Relaxed structures from a DFT study of the gas-phase oxygen transfer Ir(acac)(cod) + N2O → IrO(acac)(cod) + N2; acac: acetylacetonate, cod: 1,5-cyclooctadiene

They can include metastable forms and fragments. Learned potentials proposed many of the starting structures.

A free molecule (13 C, 19 H, 1 Ir and 3 O atoms, triplet), relaxed in ωB97X-D3(BJ):
36
pbc="F F F"
Ir -0.18 -0.806 -0.405
C -0.35 -5.16 -0.339
H -1.44 -5.245 -0.468
H 0.001 -5.934 0.356
H 0.106 -5.317 -1.329
C -0.022 -3.766 0.133
O -0.413 -2.84 -0.647
C 0.664 -3.587 1.349
H 0.934 -4.482 1.909
C 1.026 -2.349 1.894
C 1.762 -2.291 3.208
H 1.172 -1.696 3.922
H 1.95 -3.287 3.628
H 2.719 -1.768 3.059
O 0.785 -1.209 1.367
C -0.027 3.945 -1.562
H 0.625 4.771 -1.874
C -0.822 4.196 -0.514
H -0.759 5.208 -0.093
C -1.823 3.315 0.19
H -2.838 3.696 -0.03
H -1.695 3.464 1.278
C -1.784 1.814 -0.115
H -1.992 1.616 -1.17
H -2.598 1.324 0.444
C -0.486 1.163 0.319
H -0.401 1.073 1.41
C 0.754 1.106 -0.366
H 1.615 0.944 0.294
C 1.148 1.701 -1.708
H 2.099 2.239 -1.552
H 1.371 0.884 -2.412
C 0.149 2.67 -2.357
H 0.548 2.938 -3.349
H -0.8 2.157 -2.55
O -0.997 -0.486 -1.92

A free molecule (13 C, 19 H, 1 Ir and 3 O atoms, singlet), relaxed in ωB97X-D3(BJ):
36
pbc="F F F"
Ir -0.694 0.676 0.536
C -1.489 -3.125 -1.555
H -2.53 -2.916 -1.845
H -1.395 -4.182 -1.275
H -0.856 -2.917 -2.431
C -1.1 -2.193 -0.431
O -1.169 -0.957 -0.739
C -0.723 -2.727 0.806
H -0.7 -3.813 0.894
C -0.495 -1.98 1.984
C -0.255 -2.714 3.282
H -0.143 -3.797 3.139
H 0.643 -2.306 3.768
H -1.106 -2.521 3.953
O -0.504 -0.721 2.086
C 1.26 0.228 -0.339
H 1.468 -0.834 -0.172
C 1.37 1.065 0.8
H 1.657 0.578 1.738
C 1.637 2.558 0.765
H 1.42 2.954 1.768
H 2.71 2.736 0.572
C 0.757 3.281 -0.263
H 0.62 4.329 0.041
H 1.237 3.309 -1.252
C -0.612 2.624 -0.372
H -1.435 3.14 0.128
C -0.948 1.67 -1.344
H -2.009 1.559 -1.594
C 0.021 1.131 -2.381
H -0.453 0.256 -2.846
H 0.158 1.881 -3.18
C 1.379 0.711 -1.779
H 2.108 1.534 -1.84
H 1.801 -0.102 -2.389
O -1.631 1.588 1.768
